Crystal, Space group, Case, Theory, D(E) averaged from about 0.4 eV below to about 0.4 eV above EF [states/eV per atom]
ordered Sr0.5Ca0.5RuSi0.25Ge0.75, "I4mm, no. 107", +0.8% isotropic strain within the (001) plane, DFT-LDA, 0.437